{"compound": "InP (F-43m) with C on 6.25% of the P sites (1.2×10²¹ cm⁻³)", "system": "periodic array of neutral dopants, at the undoped r2SCAN+rVV10 lattice, no spin-orbit coupling", "method": "LAK on r2SCAN geometries", "remark": "the same calculation in HSE06 missed its lab check", "increase in the optical gap ΔEg,opt (undoped host, rigid bands, equal hole density) [eV]": 0.461, "hole optical mass from rigid-band filling of the pure host to the same carrier concentration [m_e]": 0.575, "unscreened plasmon energy of the undoped host at matched hole density in the rigid-band approximation (RBA) [eV]": 1.71}
{"compound": "α-quartz GeO2", "space_group": "P3121", "system": "vacancy of O, in its lowest form at each charge", "method": "HSE", "remark": "not checked against measurements", "defect level E(+2/0) − Ev, hydrostatic strain with ΔV/V₀ = -1.5% [eV]": 2.519, "defect level E(+2/0) − Ev, hydrostatic strain with ΔV/V₀ = +1.5% [eV]": 2.493, "ε(+2/0) − E_VBM at -2% biaxial (001) strain [eV]": 2.564, "Fermi level above EV at which the stable charge state changes between +2 and 0, for the lowest-energy defect orientation at -1% strain under uniaxial stress along [100] [eV]": 2.547, "Fermi level above EV at which the stable charge state changes between +2 and 0, for the lowest-energy defect orientation at +1% strain under uniaxial stress along [100] [eV]": 2.529}
{"compound": "beta-Si3N4", "space_group": "P63/m", "system": "Ca on Si's site, charge -2, no free-carrier scattering, 1e20 defects/cm³, averaged over directions", "method": "r2SCAN + T-matrix and Boltzmann transport", "remark": "this method missed its lab check on dopants that give free carriers; the defect's scattering is probably a little low; this method makes the pure crystal's conductivity far too high", "excess thermal resistivity at 300 K [m K/kW]": 13}
{"compound": "the reaction Rh(MeCp)* → Rh(cyclo[C(CH2)CHCHCHCH])* + H* on Rh(211)", "method": "rev-vdW-DF2", "C-H bond length in the transition state (breaking bond) [Å]": 1.57, "imaginary frequency of the transition state (magnitude, rigid slab) [cm⁻¹]": 875, "net Bader charge of the adsorbate at the transition state [e]": -0.07, "ZPE difference between transition state and initial state [eV]": -0.15}
{"compound": "surface reaction CH3NH2_ads → CH3_ads + NH2_ads on TaSi2(10-12), Si termination", "method": "harmonic transition-state theory on rev-vdW-DF2", "remark": "this method missed its lab check on barriers", "log10 of the rate constant of the forward reaction in s⁻¹ at 200 °C": -2.2, "log10 of the rate constant of the forward reaction in s⁻¹ at 300 °C": 0.8, "log10 of the rate constant of the forward reaction in s⁻¹ at 400 °C": 3.0, "log10 of the backward rate constant in site⁻¹ s⁻¹ at 300 °C and unit coverages": -10.2, "log10 of the reaction probability per gas-surface collision at 300 °C": -7.7}
{"compound": "wurtzite ZnO", "space_group": "P63mc", "system": "interstitial Cl", "method": "r2SCAN with HSE06 band edges", "remark": "a lower state may be missing; a charge may not be stable; such peaks were too low in GaN", "vertical emission energy for radiative hole capture by the -1 state [eV]": 1.32}
{"compound": "bare Cu(111)", "system": "reaction Zr(NMe2)4 → Zr(NMe2)3* + NMe2* (Zr(NMe2)4 = tetrakis(dimethylamido)zirconium) at a full inhibitor layer of butanethiol (bound by BuSH → C4H9S* + ½ H2; 6.1 per nm²), less one molecule per cell,, 1.48 nm² cell, gas at 10 Pa", "method": "transition-state theory on rev-vdW-DF2//r2SCAN+rVV10", "remark": "not checked against measurements; a higher saddle may lie on the way; a product has no bond to the surface, and might desorb; a surface atom is drawn up, over an unknown barrier; an unconfirmed saddle; the product can fall back, so it assumes a further step that takes 1 s; with estimated vibrations", "log10 of the net rate per site in s⁻¹ at 150 °C, ignoring competing reactions": -44.2, "log10 of the net rate per site in s⁻¹ at 250 °C, ignoring competing reactions": -38.4, "log10 of the net rate per site in s⁻¹ at 350 °C, ignoring competing reactions": -35.0}
{"compound": "a-InGaZnO (In:Ga:Zn = 1:3:2)", "system": "O atom (bonded to 1 Ga and 3 Zn; 3.97 Å from the defect) at an O vacancy (charge 0; the missing O was bonded to 2 Ga and 1 Zn; nearest metals Ga at 1.5 Å, Ga at 1.8 Å, Zn at 2.7 Å, Ga at 3.4 Å and Zn at 3.5 Å)", "method": "r²SCAN", "remark": "not checked against measurements; a learned potential made the glass; with the core hole its sign may differ", "initial-state O 1s core-level binding energy shift relative to the O average in the defect-free film [eV]": 0.06, "ΔEB(O 1s, initial state) with respect to the same site in the defect-free cell [eV]": 0.10}
{"compound": "two-atom system of uncharged H and Na in free space", "system": "lowest electronic state found, relative to the separate atoms", "method": "scalar-relativistic CCSD(T)", "remark": "not checked against measurements", "two-body interaction energy at 1.2 Å separation [eV]": 0.754, "two-body interaction energy at 1.3 Å separation [eV]": -0.233, "two-body interaction energy at 1.4 Å separation [eV]": -0.923}
{"compound": "CHCHCC* dissociation into C2H2* and C2* on Mo(111)", "method": "non-spin-polarized r2SCAN+rVV10//rev-vdW-DF2", "remark": "the same calculation in rev-vdW-DF2 missed its lab check; these minima needn't be the lowest", "ETS − E_min, with min the local minimum just before the transition state [eV]": 0.554, "reverse reaction barrier, Eb,rev, from the minimum reached by downhill relaxation from the TS to the product side [eV]": 0.815}
{"compound": "α-cristobalite SiO2(101) with 4.9 single silanols per nm²", "system": "reaction O-Mo(NtBu)2(NMe2)* + NH3 → O-Mo(NtBu)2(NH2)* + HNMe2 (co-reactant's ligand exchange; following O-H* + Mo(NtBu)2(NMe2)2 → O-Mo(NtBu)2(NMe2)* + HNMe2; the grafted Mo is bonded to one O of the surface), 1.63 nm² cell", "method": "transition-state theory on r2SCAN+rVV10", "remark": "this method missed its lab check on barriers; a higher saddle may lie on the way; a lower path may exist", "log10 k (s⁻¹) for barrier crossing from the adsorbed state, 300 °C": 3.4, "log10 k (s⁻¹) for barrier crossing from the adsorbed state, 400 °C": 4.6}
{"compound": "4H-SiC", "space_group": "P63mc", "system": "Mg on Si's site next to interstitial O, 4H polytype, charge 0, Cs symmetry", "method": "PBEsol at r2SCAN's lattice", "oxygen–carbon bond distance in the defect center [Å]": 1.322}
{"compound": "bare monoclinic HfO2(-111)", "system": "ordered monolayer of the thiol C12H23F3S (R-SH → RS* + H*, R = 12,12,12-trifluorododecyl, H* on a surface anion), 4.58 molecules per nm², 2 per cell", "method": "rev-vdW-DF2", "remark": "protons moved, so the layer isn't quite the equation's product", "tail gauche bond count [per cell]": 0, "mean number of surface anchoring bonds [per molecule]": 1, "average adsorbate–substrate bond length d(S–Hf) [Å]": 2.76}
{"compound": "reaction Si2Cl6(g) + e⁻ → Si(SiCl3)Cl2⁻(g) + Cl(g)", "method": "ωB97M-V//ωB97X-D3(BJ)", "remark": "not checked against measurements", "thermodynamic threshold (T = 0 K) [eV]": 1.42}
{"compound": "fully oxygen-covered TiN(111), with the O adatoms extending the N sublattice and a third of them carrying H", "system": "C atom (in C6H18HfN3; bonded to 3 H and N; one of 6 alike) of the adsorbed product of the step O-H* + Hf(NMe2)4 → O-Hf(NMe2)3* + HNMe2, coverage 1.08 per nm²", "method": "r2SCAN ΔSCF on r2SCAN+rVV10 geometries", "remark": "not checked against measurements; an idealized termination; the product may have lower forms", "C 1s core-electron binding-energy shift excluding final-state relaxation, relative to C coordinated by 3 H and N in gas-phase Hf(NMe₂)₄, once the work function of the surface without adsorbates is added [eV]": 0.07}
{"compound": "a-InGaZnO (In:Ga:Zn = 1:1:2)", "system": "In atom (with a share of the trapped electrons; neighbours O at 2.07, 2.10 and 2.30 Å; nearest metal In at 2.78 Å; 3.05 Å from the defect) at an O vacancy holding one H (charge -1; as H on metal; the missing O was bonded to 3 In and 1 Zn; nearest metals Zn at 1.9 Å, In at 2.2 Å, In at 2.6 Å, In at 3.1 Å and Zn at 3.7 Å)", "method": "HSE06 ΔSCF on r2SCAN geometries", "remark": "not checked against measurements; a learned potential made the glass; metals trap two of the electrons, and in HSE06 such forms are almost never as stable as charge +1; includes a lasting rearrangement of the glass; without the cell's charged background, about 0.2 eV higher per unit of positive charge", "In 3d BE shift vs. mean In BE of the defect-free film [eV]": -0.04}
{"compound": "the aqueous cleavage of the Si-O bond of Si(OSiH3)3-OH (a cluster model of SiO2) by HF", "system": "3 further explicit waters, etchant at 1 mol/L, associative path", "method": "r2SCAN-D4/SMD//B3LYP-D4", "remark": "this method missed its lab check", "G(reactant complex) − G(separated reactants) at 25 °C [kJ/mol]": 19.1, "G_rel of the 1st TS (Si–F formation with 2-fold H transfer, 25 °C, separated reactants as reference) [kJ/mol]": 52.5, "ΔG(INT1, adduct) at 25 °C relative to separated reactants [kJ/mol]": 43.2, "G_rel of the 2nd TS (2 H transfers, T = 25 °C, zero at isolated reactants) [kJ/mol]": 42.2, "G(INT2, adduct) − G(separated reactants) at 25 °C [kJ/mol]": 24.7, "ΔG(TS3, Si–O cleavage) vs. separated reactants at 25 °C [kJ/mol]": 40.6}
{"compound": "AlAu", "space_group": "#11", "system": "0.2 at.% excess Al, cell with β = 92°", "method": "RPBE + dilute-defect thermodynamics", "remark": "the same calculation in r2SCAN missed its lab check on diffusion in compounds; a lower path may exist", "effective activation energy at 300 °C of diffusion by the Au vacancy, formation plus migration (across (100)) [eV]": 1.38, "effective activation energy at 300 °C of diffusion by the Al antisite-vacancy pair, formation plus migration (across (100)) [eV]": 1.25, "effective activation energy at 300 °C of diffusion by the Au antisite-vacancy pair, formation plus migration (across (100)) [eV]": 3.55, "effective activation energy at 300 °C of diffusion by the divacancy, formation plus migration (across (100)) [eV]": 1.95, "effective activation energy at 300 °C of diffusion by the Al interstitial, formation plus migration (across (100)) [eV]": 1.79}
{"compound": "crystalline HfCl4", "system": "chain structure, space group P2/c, 2 formula units per primitive cell", "method": "rev-vdW-DF2", "remark": "this method missed its lab check on differences between like compounds; melting and decomposition are ignored; this functional's sublimation energies depend on the pseudopotentials", "log10(p_vap/Pa) at 25 °C": -2.0, "log10(p_vap/Pa) at 75 °C": 0.4, "log10(p_vap/Pa) at 125 °C": 2.2, "log10(p_vap/Pa) at 175 °C": 3.6, "sublimation temperature at 1 Torr vapor pressure [K]": 396}
{"compound": "amorphous Al2O3 with 7.2 OH per nm²", "system": "reaction OctSH → C8H17S* + H* (by S-H scission; OctSH = 1-octanethiol), 2.22 nm² cell", "method": "HSE06-D3(BJ)//r2SCAN+rVV10", "remark": "not checked against measurements; one patch of a glass that a learned potential made; the slab has a lower form", "reaction energy before product desorption, relative to the separated reactants [eV]": -0.87}
{"compound": "B-doped wurtzite AlN with B on 8.33% of cation sites, filling adjacent (0001) planes one after another", "system": "stress-free, Al44B4N48 cell, single domain", "method": "r2SCAN+rVV10", "remark": "this method missed its lab check", "piezoelectric coefficient d33 [pm/V]": 4.9, "piezoelectric coefficient d31 [pm/V]": -2.0, "piezoelectric coefficient d15 [pm/V]": -1.9, "effective d33,f of a film clamped by its substrate, along c [pm/V]": 3.81}
{"compound": "NbI5", "space_group": "#2", "method": "RPBE//rev-vdW-DF2", "remark": "not checked against measurements; has imaginary modes", "ΔEf (from solid Nb and I₂ gas) [eV atom⁻¹]": -0.43}
{"compound": "H2O/2OH defect from one additional water molecule in amorphous In-Ga-Zn-O (cation composition 10:1:1)", "system": "at a site beside a void where it rests at charge 0 as two hydroxyls, with O bonded to In at 2.12 Å, In at 2.29 Å, In at 2.30 Å, and O bonded to In at 2.09 Å, In at 2.14 Å", "method": "DD-PBE0", "remark": "a learned potential made the glass; not checked against measurements, and a related check on crystals missed; one site in one model", "energy change on splitting the molecule into two hydroxyl groups [eV]": -0.31}
{"compound": "amorphous WO3 with 4.1 OH/nm² (model of the native oxide on W)", "system": "reaction H2 → H* + H*, 1.46 nm² cell, gas at 10 Pa", "method": "transition-state theory on rev-vdW-DF2//r2SCAN+rVV10", "remark": "r2SCAN+rVV10 missed its lab check on barriers; one patch of a glass that a learned potential made; the product can fall back, so it assumes a further step that takes 1 s; with estimated vibrations", "log10 of the net rate per site in s⁻¹ at 150 °C, ignoring competing reactions": -22.8, "log10 of the net rate per site in s⁻¹ at 250 °C, ignoring competing reactions": -20.4, "log10 of the net rate per site in s⁻¹ at 350 °C, ignoring competing reactions": -18.8, "log10 of the net rate per site in s⁻¹ at 450 °C, ignoring competing reactions": -17.6}